Computed values

crystal	symmetry	case	theory	total spin population on the Al atoms [electrons]	total spin population on the Ga atoms [electrons]	total spin population on the Li atoms [electrons]	total spin population on the N atoms [electrons]
wurtzite AlN	P63mc	Ga on Al's site next to Li on Al's site, charge 0, spin 1, about Cs symmetry	DD-PBE0 on HSE06 geometries	0.00	0.00	0.06	1.94